Relaxed structures from a DFT study of Fe on B's site at the As core of the 90° Shockley partial in BAs (F-43m)

They can include metastable forms and reference structures, such as a clean host or a free molecule. Learned potentials proposed many of the starting structures, and made any amorphous part.

The defect in the dipole's cell (As288B287Fe, charge -1, net moment 2 μB), relaxed in r2SCAN:
576
Lattice="16.5858 -16.6472 0.0114 18.557 16.6472 -0.0169 0 0 13.5337" pbc="T T T"
As 17.33 -14.207 0.023
B 19.241 -13.498 0.024
As 13.285 -11.444 0.016
As 19.153 -11.427 0.017
B 15.237 -10.741 0.018
B 21.07 -10.707 0.013
As 9.281 -8.679 0.015
As 15.2 -8.659 0.015
As 21.038 -8.655 0.011
B 17.157 -7.971 0.014
As 17.173 -5.894 0.015
As 22.985 -5.917 0.011
B 7.256 -5.169 0.009
B 13.262 -5.177 0.008
B 19.134 -5.21 0.012
As 30.644 -3.224 -0.002
As 7.19 -3.077 0.002
As 13.339 -3.089 0.009
As 19.203 -3.131 0.023
B 21.169 -2.461 0.011
B 3.216 -2.428 0.024
B 15.352 -2.417 0.009
As 15.575 -0.342 0.022
B 17.562 0.348 0.002
B 0.991 0.353 0.034
As 17.795 2.421 0.007
As 29.998 2.372 0.016
As 6.493 2.488 0.006
As 12.064 2.553 0.024
B 25.819 3.014 0.031
B 19.785 3.116 0.003
B 31.937 3.126 0.01
B 14.001 3.177 0.009
As 25.847 5.133 0.012
As 14.076 5.227 0.009
As 19.889 5.192 0.004
B 27.838 5.845 0.003
B 16.02 5.903 0.005
B 21.871 5.879 0.006
As 10.249 7.981 -0.004
As 16.052 7.963 0.006
As 21.904 7.964 0.004
B 12.189 8.641 0.016
B 17.993 8.66 0.002
B 23.874 8.656 0.008
As 12.179 10.682 0.032
As 17.976 10.731 0.001
As 23.859 10.753 0.002
B 14.104 11.374 -0.002
B 19.913 11.434 0.001
As 19.84 13.509 0.001
B 15.944 14.178 -0.006
B 24.944 -5.287 0.067
As 2.992 -0.338 0.065
B 6.744 0.394 0.077
As 25.028 -3.247 0.21
B 26.949 -2.595 0.155
B 11.605 0.569 0.297
As 27.214 -0.598 0.403
B 9.952 0.565 0.991
As 9.328 2.541 1.526
B 10.279 -5.124 1.648
As 10.303 -3.006 1.589
As 29.496 -0.556 1.551
B 7.364 5.964 1.646
As 14.411 -14.216 1.711
B 16.336 -13.502 1.714
As 16.238 -11.43 1.708
As 22.041 -11.4 1.695
B 12.255 -10.784 1.707
B 18.173 -10.733 1.707
As 12.234 -8.673 1.699
As 18.136 -8.662 1.704
As 23.934 -8.654 1.684
B 8.29 -7.962 1.708
B 14.209 -7.971 1.707
B 20.078 -7.965 1.703
B 25.883 -8.024 1.715
As 25.883 -6.005 1.731
As 14.225 -5.877 1.707
As 20.094 -5.901 1.702
As 8.29 -5.837 1.696
B 16.206 -5.197 1.707
B 22.044 -5.222 1.702
As 22.118 -3.156 1.7
As 4.245 -3.102 1.717
As 16.282 -3.116 1.713
B 29.732 -2.579 1.713
B 6.2 -2.364 1.729
B 12.384 -2.354 1.682
B 18.264 -2.431 1.708
As 18.479 -0.357 1.693
As 24.239 -0.406 1.673
B 20.482 0.335 1.66
B 33.239 0.346 1.687
B 14.696 0.364 1.725
As 14.9 2.439 1.702
As 20.742 2.409 1.688
As 3.642 2.453 1.708
B 28.871 2.979 1.703
B 16.863 3.124 1.7
B 22.775 3.09 1.693
B 5.519 3.193 1.689
B 11.179 3.306 1.684
As 28.827 5.118 1.694
As 16.965 5.196 1.697
As 22.854 5.176 1.697
As 11.204 5.309 1.694
B 24.858 5.836 1.713
B 13.142 5.936 1.698
B 18.926 5.891 1.695
As 13.159 7.972 1.706
As 18.965 7.967 1.695
As 24.876 7.956 1.7
B 15.09 8.656 1.698
B 20.922 8.666 1.694
As 15.074 10.711 1.698
As 20.909 10.748 1.694
B 16.995 11.418 1.693
B 22.863 11.458 1.694
As 16.924 13.486 1.688
B 18.833 14.2 1.691
As 18.623 16.291 1.699
B 27.811 -5.327 1.764
As 27.838 -3.298 1.822
B 24.072 -2.494 1.8
As 12.729 -0.284 1.767
B 3.967 0.375 1.769
As 26.738 2.311 1.769
As 6.035 -0.266 1.868
B 26.197 0.28 1.928
As 9.846 -0.238 3.027
B 8.351 3.275 3.25
B 9.403 -2.298 3.29
As 32.289 -0.383 3.347
B 23.307 0.309 3.336
B 30.251 0.308 3.316
As 8.332 5.296 3.316
As 17.335 -14.205 3.405
B 19.244 -13.492 3.407
As 13.282 -11.45 3.396
As 19.153 -11.426 3.399
B 15.237 -10.744 3.398
B 21.073 -10.722 3.393
As 9.278 -8.682 3.397
As 15.202 -8.662 3.396
As 21.039 -8.666 3.392
B 11.248 -7.954 3.386
B 17.16 -7.971 3.395
B 22.971 -7.984 3.38
As 17.178 -5.895 3.395
As 22.973 -5.944 3.39
As 11.254 -5.834 3.369
B 24.916 -5.321 3.404
B 13.249 -5.161 3.399
B 19.139 -5.205 3.393
B 7.308 -5.108 3.397
As 24.931 -3.299 3.442
As 30.661 -3.209 3.417
As 13.303 -3.064 3.408
As 19.218 -3.133 3.39
As 7.297 -2.972 3.392
B 21.185 -2.451 3.383
B 3.2 -2.433 3.4
B 15.33 -2.409 3.406
As 21.352 -0.372 3.366
As 2.974 -0.341 3.416
As 15.552 -0.335 3.441
B 0.999 0.356 3.393
B 11.79 0.395 3.442
B 17.563 0.351 3.408
As 17.797 2.424 3.392
As 23.712 2.369 3.409
As 29.97 2.382 3.375
As 12.027 2.481 3.372
As 6.47 2.556 3.395
B 13.976 3.141 3.391
B 19.789 3.116 3.383
B 31.928 3.116 3.377
As 25.842 5.129 3.429
As 14.064 5.207 3.389
As 19.892 5.196 3.385
B 27.838 5.838 3.393
B 16.012 5.89 3.388
B 21.876 5.887 3.385
B 10.255 5.959 3.384
As 10.258 7.979 3.4
As 16.048 7.954 3.388
As 21.911 7.977 3.384
B 12.199 8.632 3.407
B 17.989 8.655 3.387
B 23.888 8.677 3.387
As 12.196 10.664 3.427
As 17.974 10.726 3.385
As 23.886 10.787 3.383
B 14.109 11.382 3.401
B 19.909 11.429 3.383
As 19.832 13.503 3.38
B 15.955 14.181 3.383
B 26.835 -2.599 3.512
B 25.813 3.01 3.469
B 6.926 0.561 3.695
As 26.521 -0.594 3.794
B 8.57 0.556 4.403
As 24.227 -0.559 4.924
As 9.19 2.519 4.928
As 10.288 -3.005 5.04
B 33.229 0.345 5.05
B 7.372 5.953 5.032
As 14.396 -14.218 5.09
B 16.328 -13.507 5.095
As 16.233 -11.434 5.092
As 22.039 -11.39 5.093
B 12.281 -10.75 5.087
B 18.17 -10.736 5.091
As 12.251 -8.655 5.078
As 18.133 -8.666 5.088
As 23.937 -8.654 5.068
B 8.287 -7.965 5.089
B 14.219 -7.961 5.085
B 20.074 -7.973 5.084
B 25.876 -7.992 5.093
As 25.876 -5.962 5.105
As 14.235 -5.874 5.083
As 20.085 -5.912 5.084
As 8.289 -5.843 5.085
B 27.813 -5.308 5.126
B 16.216 -5.195 5.085
B 22.03 -5.242 5.079
B 10.272 -5.125 5.066
As 22.081 -3.192 5.077
As 4.225 -3.121 5.085
As 16.299 -3.118 5.085
B 24.024 -2.573 5.084
B 29.672 -2.507 5.089
B 6.158 -2.368 5.082
B 18.287 -2.428 5.081
B 12.331 -2.348 5.12
As 18.494 -0.353 5.09
As 29.489 -0.411 5.051
B 20.476 0.345 5.069
B 3.847 0.371 5.121
B 14.577 0.371 5.145
As 14.884 2.439 5.091
As 20.73 2.418 5.079
As 3.639 2.46 5.089
B 16.858 3.121 5.082
B 22.747 3.106 5.077
B 28.955 3.086 5.092
B 5.523 3.213 5.092
B 11.13 3.172 5.062
As 11.179 5.229 5.068
As 16.962 5.196 5.081
As 22.845 5.188 5.079
As 28.879 5.174 5.081
B 13.123 5.897 5.083
B 18.926 5.888 5.078
B 24.844 5.863 5.095
As 13.151 7.946 5.092
As 18.964 7.964 5.077
As 24.87 7.968 5.083
B 15.088 8.636 5.081
B 20.92 8.662 5.076
As 15.079 10.691 5.081
As 20.905 10.742 5.074
B 16.997 11.416 5.077
B 22.856 11.445 5.074
As 16.936 13.489 5.074
B 18.846 14.201 5.074
As 18.637 16.292 5.063
As 27.809 -3.275 5.161
As 5.8 -0.287 5.173
As 12.496 -0.259 5.242
As 26.987 2.348 5.154
B 27.535 0.305 5.303
As 8.676 -0.267 6.407
As 11.269 -5.855 6.75
B 9.134 -2.329 6.665
As 21.432 -0.378 6.728
As 32.359 -0.376 6.75
B 23.484 0.318 6.691
B 30.416 0.303 6.719
As 23.75 2.385 6.735
B 8.348 3.255 6.661
As 8.323 5.282 6.719
As 17.33 -14.205 6.79
B 19.242 -13.496 6.79
As 13.287 -11.442 6.782
As 19.155 -11.424 6.784
B 15.239 -10.739 6.785
B 21.071 -10.704 6.779
As 9.281 -8.677 6.781
As 15.202 -8.657 6.78
As 21.042 -8.65 6.777
B 11.254 -7.963 6.767
B 17.16 -7.967 6.78
B 22.979 -7.964 6.762
As 17.177 -5.891 6.779
As 22.987 -5.916 6.773
B 24.933 -5.257 6.789
B 7.256 -5.169 6.776
B 13.26 -5.176 6.774
B 19.14 -5.204 6.776
As 24.966 -3.202 6.772
As 30.656 -3.224 6.761
As 7.19 -3.077 6.77
As 13.335 -3.089 6.774
As 19.217 -3.129 6.773
B 21.19 -2.451 6.764
B 3.217 -2.428 6.792
B 15.346 -2.416 6.772
As 2.992 -0.338 6.833
As 15.573 -0.342 6.789
B 0.991 0.354 6.801
B 6.744 0.393 6.845
B 17.56 0.35 6.771
As 17.792 2.423 6.774
As 29.998 2.375 6.781
As 6.493 2.487 6.773
As 12.065 2.551 6.793
B 25.823 3.026 6.789
B 19.782 3.118 6.77
B 31.939 3.127 6.776
B 14.001 3.176 6.778
As 25.847 5.14 6.775
As 14.077 5.226 6.778
As 19.888 5.194 6.771
B 27.839 5.848 6.768
B 10.251 5.943 6.755
B 16.02 5.902 6.774
B 21.868 5.886 6.769
As 10.254 7.973 6.764
As 16.054 7.962 6.775
As 21.902 7.968 6.769
B 12.193 8.635 6.783
B 17.994 8.66 6.77
B 23.873 8.658 6.775
As 12.185 10.674 6.801
As 17.978 10.731 6.77
As 23.858 10.754 6.769
B 14.108 11.373 6.764
B 19.914 11.434 6.769
As 19.842 13.51 6.77
B 15.952 14.179 6.759
B 26.914 -2.581 6.869
As 27.222 -0.582 7.146
B 11.604 0.569 7.066
B 9.952 0.564 7.76
As 29.492 -0.556 8.318
As 9.328 2.54 8.294
As 23.932 -8.65 8.447
B 10.28 -5.124 8.415
As 10.303 -3.006 8.356
B 24.063 -2.471 8.412
B 12.385 -2.354 8.449
As 24.255 -0.385 8.431
B 20.492 0.338 8.44
B 22.774 3.1 8.443
B 7.364 5.967 8.411
As 14.409 -14.215 8.478
B 16.335 -13.502 8.481
As 16.237 -11.43 8.475
As 22.041 -11.398 8.461
B 12.256 -10.782 8.473
B 18.173 -10.732 8.474
As 12.235 -8.671 8.465
As 18.137 -8.661 8.47
B 8.29 -7.961 8.474
B 14.209 -7.97 8.472
B 20.078 -7.964 8.468
B 25.876 -8.005 8.463
As 25.873 -5.976 8.474
As 14.226 -5.876 8.472
As 20.094 -5.899 8.467
As 8.29 -5.837 8.463
B 27.806 -5.318 8.519
B 16.207 -5.197 8.47
B 22.043 -5.217 8.463
As 4.245 -3.102 8.485
As 16.28 -3.116 8.468
As 22.109 -3.149 8.457
B 29.719 -2.581 8.456
B 6.2 -2.364 8.497
B 18.261 -2.43 8.456
As 18.483 -0.356 8.458
As 12.73 -0.284 8.535
B 33.235 0.346 8.453
B 3.967 0.376 8.536
B 14.696 0.363 8.493
As 26.743 2.329 8.523
As 14.901 2.439 8.471
As 20.745 2.412 8.453
As 3.642 2.454 8.475
B 28.871 2.985 8.466
B 16.864 3.125 8.468
B 5.519 3.194 8.455
B 11.179 3.306 8.454
As 28.829 5.121 8.459
As 16.965 5.196 8.465
As 22.853 5.182 8.453
As 11.204 5.309 8.463
B 24.858 5.839 8.477
B 13.142 5.936 8.467
B 18.927 5.891 8.463
As 13.159 7.973 8.476
As 18.965 7.967 8.463
As 24.877 7.958 8.466
B 15.09 8.657 8.466
B 20.923 8.666 8.462
As 15.073 10.712 8.467
As 20.91 10.748 8.462
B 16.994 11.419 8.461
B 22.864 11.458 8.462
As 16.923 13.486 8.456
B 18.832 14.2 8.459
As 18.62 16.291 8.465
As 27.82 -3.291 8.555
As 6.035 -0.266 8.635
B 26.223 0.306 8.664
As 9.847 -0.238 9.795
As 24.947 -3.265 10.033
B 8.35 3.279 10.016
B 22.968 -7.977 10.143
As 11.256 -5.834 10.135
As 19.196 -3.133 10.138
B 21.151 -2.458 10.134
B 9.404 -2.298 10.057
As 21.374 -0.378 10.141
As 32.285 -0.384 10.114
B 30.249 0.307 10.087
B 23.327 0.352 10.085
As 29.965 2.38 10.142
As 12.027 2.481 10.14
B 31.924 3.115 10.144
As 8.331 5.301 10.082
B 10.25 5.973 10.147
As 19.831 13.503 10.148
B 15.941 14.18 10.146
As 17.333 -14.205 10.172
B 19.243 -13.492 10.174
As 13.28 -11.451 10.163
As 19.152 -11.428 10.166
B 15.234 -10.747 10.164
B 21.072 -10.722 10.159
As 9.279 -8.681 10.164
As 15.2 -8.664 10.162
As 21.035 -8.667 10.158
B 11.249 -7.953 10.153
B 17.157 -7.975 10.161
As 17.174 -5.898 10.159
As 22.967 -5.937 10.156
B 24.908 -5.296 10.154
B 13.25 -5.161 10.165
B 19.134 -5.21 10.158
B 7.308 -5.109 10.164
As 30.641 -3.208 10.177
As 13.307 -3.065 10.174
As 7.298 -2.972 10.159
B 26.844 -2.57 10.237
B 3.199 -2.433 10.168
B 15.336 -2.41 10.17
As 2.973 -0.341 10.183
As 15.555 -0.336 10.207
B 17.567 0.349 10.175
B 0.997 0.356 10.159
B 11.79 0.395 10.21
As 17.8 2.422 10.159
As 23.711 2.396 10.154
As 6.47 2.558 10.162
B 25.813 3.014 10.229
B 13.976 3.142 10.159
B 19.793 3.115 10.151
As 25.844 5.131 10.194
As 14.064 5.208 10.157
As 19.894 5.194 10.152
B 27.839 5.84 10.16
B 16.012 5.89 10.156
B 21.878 5.883 10.15
As 10.249 7.999 10.16
As 16.047 7.955 10.156
As 21.913 7.974 10.151
B 12.193 8.642 10.17
B 17.989 8.655 10.154
B 23.889 8.675 10.155
As 12.185 10.676 10.191
As 17.972 10.726 10.152
As 23.886 10.786 10.15
B 14.101 11.385 10.165
B 19.908 11.429 10.151
As 26.594 -0.549 10.501
B 6.926 0.563 10.461
B 8.57 0.557 11.169
As 24.288 -0.453 11.665
As 9.189 2.522 11.694
As 12.25 -8.656 11.845
As 23.935 -8.645 11.835
B 21.98 -5.3 11.85
B 10.273 -5.126 11.833
As 21.937 -3.279 11.833
As 10.29 -3.006 11.807
B 6.159 -2.368 11.849
B 18.288 -2.43 11.848
As 29.497 -0.411 11.83
B 20.483 0.34 11.834
B 33.227 0.343 11.817
As 20.735 2.413 11.846
B 16.86 3.12 11.848
B 22.752 3.103 11.844
B 11.128 3.177 11.827
As 11.175 5.237 11.832
As 16.963 5.195 11.848
As 22.847 5.185 11.847
As 28.877 5.172 11.848
B 13.12 5.902 11.849
B 18.927 5.887 11.845
B 7.371 5.96 11.799
As 18.964 7.963 11.844
B 15.084 8.639 11.847
B 20.922 8.658 11.844
As 15.073 10.694 11.846
As 20.905 10.74 11.841
B 16.992 11.416 11.843
B 22.856 11.445 11.841
As 16.926 13.489 11.839
B 18.839 14.2 11.84
As 18.635 16.292 11.829
As 14.392 -14.222 11.857
B 16.324 -13.512 11.862
As 16.228 -11.441 11.859
As 22.039 -11.388 11.859
B 12.279 -10.751 11.855
B 18.162 -10.748 11.858
As 18.12 -8.683 11.855
B 8.288 -7.966 11.856
B 14.219 -7.962 11.852
B 20.052 -8.001 11.851
B 25.87 -7.969 11.857
As 20.054 -5.955 11.853
As 14.235 -5.875 11.85
As 25.863 -5.931 11.873
As 8.289 -5.844 11.852
B 27.802 -5.292 11.891
B 16.216 -5.197 11.852
As 27.778 -3.259 11.924
As 4.225 -3.121 11.852
As 16.301 -3.12 11.853
Fe 24.016 -2.587 11.902
B 29.655 -2.507 11.857
B 12.336 -2.349 11.887
As 18.5 -0.356 11.855
As 5.8 -0.286 11.94
B 3.847 0.372 11.888
B 14.579 0.37 11.912
As 26.982 2.343 11.924
As 14.886 2.439 11.858
As 3.639 2.461 11.856
B 28.951 3.084 11.862
B 5.523 3.215 11.858
B 24.846 5.859 11.863
As 13.145 7.952 11.856
As 24.871 7.966 11.851
As 12.498 -0.26 12.008
B 27.549 0.304 12.072
As 8.676 -0.266 13.172
B 9.135 -2.328 13.431
B 8.347 3.258 13.428
B 11.254 -7.964 13.535
B 22.976 -7.964 13.533
As 11.269 -5.856 13.517
As 21.433 -0.387 13.493
As 32.363 -0.378 13.52
B 23.473 0.325 13.459
B 30.425 0.302 13.492
As 23.744 2.386 13.519
As 8.322 5.285 13.485
B 10.249 5.95 13.519
